We ran r²SCAN on r²SCAN+rVV10 geometries on the reaction La-O + HCl → La-Cl + H-O of one molecule with one La-O bond in amorphous phase of LaAlO₃ (for cleavage of one typical La–O bond of length 2.67 Å, La center bound to 7 O, departing O bound to 1 Al and 3 La, angles at O of 100°, 102° and 103° to the bond) (remark: the same calculation in r2SCAN+rVV10 missed its lab check on reaction energies; a learned potential made the glass; other bonds change too; the search is unsure in glasses with a metal; the molecule falls apart with no barrier; includes a lasting rearrangement of the glass) and found that its ΔEr with respect to the isolated gas molecule and the empty glass host (exothermic if < 0) is 0.89 eV.
When the reaction O-H* + Sb(NMe2)3 → O-Sb(NMe2)2* + HNMe2 (first ligand exchange) on α-cristobalite SiO₂(101) with 4.9 Q3 silanols (single Si-OH) per nm² (periodic surface cell, 1.63 nm²) is calculated with r²SCAN+rVV10 (remark: this method missed its lab check on barriers; a barrierless path may exist), the activation energy with respect to the adsorbed reactant is 0.14 eV, the apparent activation energy (TS relative to the separated reactants) is -0.92 eV, the reverse activation barrier with an intermediate as starting state is 0.25 eV and the ΔE‡_overall, largest rise from any state to a subsequent one, desorption step included is 0.14 eV.
When O_C + H near the SiO₂/4H-SiC interface on the (112̄0) face (d = 2.5 Å into 4H-SiC from interface 1) is calculated with r2SCAN (remark: one site in one model; shallow levels aren't counted), the lowest-formation-energy charge state with the Fermi level at the valence band edge of 4H-SiC is 1 e and the stable charge state for EF at the 4H-SiC conduction band minimum is -1 e.
We ran ωB97X-D3(BJ) on gaseous Ti(HCOO)(CH3)Cp2 and found that its electric dipole moment is 3.33 D.
We ran harmonic transition-state theory on RPBE//rev-vdW-DF2 on O₃(ads) → O₂(ads) + O(ads) on Ru(0001) at a PF₃ precoverage of 2.9 nm⁻² (cell cross-section 1.02 nm^2) (remark: an adsorbed state may be short-lived; no saddle was found on the path) and found that its 300 °C reverse rate constant per site at unit coverages, log10(k/s⁻¹) is -30.5.
We ran ωB97M-V/SMD//B3LYP-D4 on the aqueous cleavage of the Si-N bond of Si(CH3)(OH)2-NHSiH3 (a cluster model of SiCN) by F⁻ with NH4⁺ (3 further explicit waters, etchant at 1 mol/L, its parts already together, associative path) (remark: this method missed its lab check; the change with temperature is unreliable; ωB97M-V's Si-N barriers are far below those from measured etch rates) and found that its effective activation Gibbs energy at 80 °C (maximum rise above the lowest preceding minimum, reactants included) is 71.3 kJ mol⁻¹ and its lg(k/s⁻¹) per bond from Eyring theory at 80 °C and c(preassociated etchant) = 1 mol/L is 2.3.
When NbC [Fm3̄m] (stretched along [111], otherwise unconstrained) is calculated with PBEsol (remark: past the first instability in r2SCAN), the tensile Cauchy stress σ at a strain of 12.5% is 49.4 GPa, the tensile Cauchy stress σ at a strain of 15% is 56.9 GPa, the tensile Cauchy stress σ at a strain of 17.5% is 63.4 GPa, the tensile Cauchy stress σ at a strain of 20% is 68.4 GPa, the tensile Cauchy stress σ at a strain of 22.5% is 71.9 GPa and the tensile Cauchy stress σ at a strain of 25% is 74.4 GPa.
When a Si atom (in Cl5Si2; bonded to 3 Cl and Si) of the adsorbed product of the step Ge-H* + Si2Cl6 → Ge-Si(SiCl3)Cl2* + HCl (SiCl3 = trichlorosilyl) on germanium (100) surface in the 2×1 reconstruction with one hydrogen atom bonded to each dimer atom (θ = 0.78 nm⁻²) is calculated with r²SCAN ΔSCF on r²SCAN+rVV10 geometries (remark: its lab check passed, but had no case like this; the product may have lower forms), the Si 2p3/2 binding energy (referenced to the vacuum level of the adsorbate-free surface, calibrated to one measured line) is 107.42 eV.
We ran HISS on interstitial H near the interface of amorphous Al2O3 on bixbyite In2O3(001) (0.6 Å into the amorphous Al2O3 from interface 2, bonded to 1 O at charge +1, bonded to 2 Al at charge -1) (remark: one site in one model; one charge is only metastable; the same calculation in HSE06 missed its lab check) and found that its charge-transition level (+1/0) above the valence band edge of bixbyite In₂O₃ is 6.50 eV.
When Se on Si's site next to interstitial F in diamond cubic Si [Fd-3m] (charge 0, spin 1/2, about Cs symmetry, nucleus: F with 1 Si at 1.62 Å, part of the defect, 3.13 Å from the atom with the most spin) is calculated with HSE06 (remark: probably depends on the cell's size; sensitive to the k-mesh; in a test radical the isotropic part was over 25% off the all-electron value), the principal value of A(¹⁹F) with the smallest magnitude is 15.8 MHz, the intermediate-magnitude principal value of the ¹⁹F hyperfine tensor is 16.0 MHz, the principal value of A(¹⁹F) with the largest magnitude is 28.2 MHz and the core-polarization contribution to the isotropic ¹⁹F hyperfine constant is -1.44 MHz.
We ran HSE06 on a Sc–vacancy defect pair (Sc_Hf–Vac_O) in monoclinic HfO₂ (O site, CN = 4 (Hf), d_avg = 2.20 Å, M = 0 μB (q = -1), 1 μB (q = -2)) (remark: the pair isn't bound at some charges; from an extrapolated curve; such barriers missed their lab check, and real ones can be far lower) and found that its Marcus barrier for conduction-band electron capture by the -1 charge state is 0.12 eV.
When As on N's site next to Mg on Ga's site in wurtzite GaN [P63mc] (charge 0, spin 1/2, about C3v symmetry, nucleus: As with 3 Ga at 2.28 to 2.29 Å and 1 Mg at 2.52 Å, part of the defect and with the most spin) is calculated with HSE06 (remark: the isotropic part lacks core polarization; in a test radical the isotropic part was over 25% off the all-electron value), the isotropic part of the ⁷⁵As hyperfine interaction is 112 MHz and the ⁷⁵As anisotropic HFCC (A∥ − A_iso)/2 is 209 MHz.
When CH₂C(O)CCO(ads) on O-precovered Ir(211) with an O areal density of 3.7 × 10^14 cm⁻² (cell cross-section 1.09 nm^2) is calculated with RPBE//rev-vdW-DF2 (remark: the same calculation in rev-vdW-DF2 missed its lab check on clean surfaces), the formation energy referenced to gas-phase CH₄, H₂O and H₂ is 7.50 eV and the ΔE_ads relative to the clean surface (positive = weaker adsorption) is 1.09 eV.
When the etch step *OH + *OH → *O + H2O(g) (H2O forming from OH and a neighbouring OH; once the site has reacted with 2 HF) on adsorbate-free hexagonal La₂O₃(0001) (supercell cross-section 1.20 nm²) is calculated with r²SCAN+rVV10 (remark: other bonds change too; the saddle covers only a later part of the step; charges from the smooth valence density), the Bader charge of the reacting H atom at the transition state is 0.63 e.
When bond cleavage in adsorbed CH₃CH₂CH₂CH₂ yielding CH₃CH₂CH₂CH* + H* on the Mo/Si termination of tetragonal MoSi₂(110) is calculated with harmonic transition-state theory on optB88-vdW//rev-vdW-DF2 (remark: the same calculation in rev-vdW-DF2 missed its lab check on barriers), the log10 of the rate constant of the forward reaction in s⁻¹ at 200 °C is 6.7, the log10 of the rate constant of the forward reaction in s⁻¹ at 300 °C is 7.8, the log10 of the rate constant of the forward reaction in s⁻¹ at 400 °C is 8.6 and the 300 °C reverse rate constant per site at unit coverages, log10(k/s⁻¹) is 6.9.
When cyclo[C(CH₂CH₃)(SiI₃)CHCHCHCH] species on mixed Ni/Si-terminated NiSi(010) (indexed in the b < a < c cell) is calculated with rev-vdW-DF2 (remark: this method missed its lab check on binding energies), the harmonic Gibbs free energy of adsorption at 10 Pa and 200 °C is -0.52 eV, the harmonic Gibbs free energy of adsorption at 10 Pa and 300 °C is -0.18 eV and the harmonic Gibbs free energy of adsorption at 10 Pa and 400 °C is 0.16 eV.
When the aqueous cleavage of the Si-N bond of SiCl(OH)2-NHSiH3 (a cluster model of nitride with leftover Cl) by OH⁻ with N(CH3)4⁺ (3 further explicit waters, etchant at 1 mol/L, its parts already together, associative path) is calculated with LC-ωPBE-D3(BJ)/SMD//B3LYP-D4 (remark: this method missed its lab check), the ΔG of the reactant complex vs. separated reactants (25 °C) is -31.9 kJ mol⁻¹, the activation free energy ΔG‡ from the isolated reactants to TS1 at 25 °C (H transfer with formation of the Si-O bond) is 29.0 kJ mol⁻¹, the Gibbs free energy at 25 °C of adduct intermediate Int1 referenced to the infinitely separated reactants is -27.6 kJ mol⁻¹, the G(TS2) − G(separated reactants) for H transfer at 25 °C is 36.1 kJ mol⁻¹, the Gibbs energy ΔG of the 2nd intermediate (addition complex) relative to the infinitely separated reactants at 25 °C is 11.3 kJ mol⁻¹ and the relative Gibbs energy of TS3 (Si-N scission, 25 °C, separated reactants = 0) is 18.3 kJ mol⁻¹.
When V_O with added H near the a-HfO₂/a-Al₂O₃ interface (0.1 Å deep in a-Al₂O₃, measured from interface 1) is calculated with HISS (remark: one site in one model; the defect moves or rebonds away from this site; a lower structure may be missing; the passivant doesn't stay bonded at the defect; a nearby site is lower; a lower state of another sort isn't counted; includes a wider rearrangement of the stack; not checked against measurements), the H binding energy at fixed charge state q = +2 (free-atom reference, positive = bound) is -0.33 eV.
We ran HSE06 on r²SCAN geometries on a Zn atom (bonded to 4 O; 3.43 Å from the defect) at an O vacancy holding one H (charge -1; as H on metal; the missing O was bonded to 2 In and 2 Zn; nearest metals Zn at 1.8 Å, In at 2.3 Å, In at 2.4 Å, Zn at 2.7 Å and Zn at 3.6 Å) in amorphous In-Zn mixed oxide with a molar In-to-Zn ratio of 1:5 (remark: such values missed their lab check; a learned potential made the glass; it may ionize in a larger cell; metals trap two of the electrons, and in HSE06 such forms are almost never as stable as charge +1) and found that its ⁶⁷Zn NQCC (C_Q) is 14.4 MHz.
We ran r²SCAN with semicore states on an O atom (bonded to 3 In and 1 Zn at 2.00 to 2.59 Å) in amorphous In-Ga-Zn oxide (In:Ga:Zn = 2:1:3) (defect-free, quenched sample 6) (remark: such values missed their lab check; a learned potential made the glass; the sign means little, as η is near 1) and found that its ¹⁷O quadrupole coupling constant (C_Q) is 2.98 MHz.
We ran r2SCAN on interstitial C next to interstitial C in 4H-SiC [P63mc] (net spin 1 μB at charge +1 and 0 μB at charge 0) (remark: such energies were too low in their lab check) and found that its vertical emission energy for recombination of a conduction band electron with the defect in charge state +1 is 1.65 eV, its vertical absorption energy for exciting an electron from the defect at charge 0 to the conduction band is 2.47 eV, its photon energy of vertical emission on hole capture at charge 0, if radiative is 0.13 eV and its vertical valence-band-to-defect transition energy, initial charge +1 is 0.96 eV.
When ZnO in the rock-salt structure with Be occupying 4 of the 16 Zn sites in the cell (single SQS, zero stress, space group P1, pseudocubic axes with a ≤ b ≤ c) is calculated with LDA (remark: the same calculation in r2SCAN+rVV10 missed its lab check; the rock-salt cell is probably only metastable; the rock-salt cell is far from its ideal form; functionals give different forms of the rock-salt cell), the ω_soft (E ∥ a) is 58 cm^-1, the soft TO mode frequency for E ∥ b is 74 cm^-1, the soft-mode frequency ωs in the c direction is 58 cm^-1, the soft-mode fraction of the ionic dielectric constant along a is 0.18, the soft-mode fraction of the ionic dielectric constant along b is 0.25 and the ratio of the soft-mode dielectric strength to the ionic permittivity along c is 0.18.
We ran LDA on polar Pca2₁ HfO₂ with cation-site fractions of 3.12% Y and 3.12% P (fully relaxed, one Hf₃₀YPO₆₄ SQS, lowest unconstrained polarization switching pathway found for 32 f.u.) (remark: not checked against measurements; its saddle is one of uniform reversal) and found that its polarization switching barrier is 13.4 meV per formula unit.
When atomically adsorbed hydrogen on CH₃-covered Mo₃Si(110) (Si-terminated, initial CH₃ coverage 7.4/nm²) (cell cross-section 1.35 nm^2) is calculated with r²SCAN+rVV10//rev-vdW-DF2 (remark: the same calculation in rev-vdW-DF2 missed its lab check on clean surfaces; the layer rearranges into a lower form than its reference), the E_f [reference species: H₂(g)] is -0.31 eV and the ΔE_ads relative to the clean surface (positive = weaker adsorption) is -0.16 eV.
We ran PW6B95-D3(BJ)//ωB97X-D3(BJ) on the reactant complex of the gas-phase ligand exchange Mo(CH3)2F4 + Al(CH3)3 → Mo(CH3)3F3 + Al(CH3)2F (singlet) (remark: not checked against measurements) and found that its H_rel (298 K, separated reactants as zero) is -62.7 kJ mol⁻¹.
When the aqueous H₂O₂ + Sn(OH)(CH₃)₂(OSn(OH)₂(CH₃)) reaction that gives Sn(OH)(CH₃)₂(OOH) + Sn(OH)₃(CH₃) (1 M undissociated species in pure water, implicit solvent only) is calculated with PBE0-D3(BJ)/SMD//B3LYP-D4 (remark: checked against only a few measurements), the reaction Gibbs energy ΔrG at 25 °C is 2.1 kJ mol⁻¹.
When a Si atom (bonded to 1 H at 1.53 Å, 1 O at 1.64 Å and 2 Si at 2.35 to 2.38 Å; 2.2 Å from the defect's centre; 1.0 Å into the Si from the interface) at a regular Si-Si bond with added F (charge 0; spin moment 1 μB; 0.9 Å into the Si from the interface) in a stack of Si(001)–Si₄O₅N₂ interface is calculated with HSE06 ΔSCF (remark: atoms' shifts narrowly missed their lab check; one small model of the interface; the mean of any spin-split line; a bond of the stack has broken; the frozen core made Si's shifts 12% too large in test molecules), the Si 2p CLS vs. the average BE inside defect-free Si is 1.06 eV.
We ran HSE06 on Mg on Al's site next to Si on Al's site in α-Al2O3 [R-3c] (in its lowest form at each charge) (remark: the pair may not be bound; not checked against measurements) and found that its relaxation volume for q = -2, EF at the VBM is 14.1 Å^3, its relaxation volume of the defect with charge -2, electron chemical potential at the CBM is -2.4 Å^3, its formation energy shift per percent of tensile biaxial (001) strain, q = -2, at EF = EV is -579 meV/%, its dE_f/dε for uniaxial stress ∥ [100] (ε > 0 in tension, q = -2, EF = E_VBM, min. over orientations) is -220 meV/% and its maximum strain derivative of the defect formation energy over orientations, uniaxial tension along [100], charge state -2, Fermi level at the VBM is -193 meV/%.
We ran r²SCAN+rVV10 on the V(001)/P4mm-KNbO₃(001)/V(001) junction in short circuit (16 cation planes thick, ending in NbO2 below and KO above, bcc V strained to fit the film, abrupt single-domain model, polarized away from the top interface, reached by spontaneous reversal from the opposite polarity, at the interface that the polarization points away from) (remark: not checked against measurements; the electrode is strained by up to 5.8%) and found that its film–electrode spacing, measured from the outermost cations to the first electrode plane is 2.48 Å, its rumpling of the electrode's first atomic plane is 0.55 Å, its areal Bader charge density of the nearer half of the electrode is 3.13 e/nm², its mean Bader charge q_Bader of the film's outermost O is -1.20 e and its furthest extent of the film's oxygen beyond its last cation layer towards the electrode is 0.46 Å.
We ran r²SCAN + T-matrix and Boltzmann transport on Mo on a lattice site (Mo_C) in C [Fd3̄m] (+2 charge state, Mo displaced from the lattice site on relaxation, without phonon–carrier scattering) (remark: this method missed its lab check on dopants that give free carriers; rough, as it's largely extrapolated to long waves) and found that its κph (T = 300 K, n_def = 1 × 10²¹ cm⁻³) is 115 W m⁻¹ K⁻¹.
We ran r²SCAN+rVV10 on one Ag atom adsorbed on the Au(111) slab with an applied equibiaxial tensile strain of 3% (remark: this method missed its lab check on metal adatoms) and found that its adsorption energy relative to the free atom (negative = bound) is -2.654 eV.
When the reaction Al(C2H5)2(dmap)* → Al(C2H5)2* + dmap* on Al-terminated Ni2Al3(10-11) (dmap: 1-dimethylamino-2-propoxide) is calculated with harmonic transition-state theory on r²SCAN+rVV10//rev-vdW-DF2 (remark: the same calculation in rev-vdW-DF2 missed its lab check on barriers), the log10 of the rate constant of the forward reaction in s⁻¹ at 200 °C is 7.3, the log10 of the rate constant of the forward reaction in s⁻¹ at 300 °C is 8.4, the log10 of the rate constant of the forward reaction in s⁻¹ at 400 °C is 9.1, the 300 °C reverse rate constant per site at unit coverages, log10(k/s⁻¹) is 6.1 and the log10 of the reactive sticking coefficient at 300 °C is 0.0.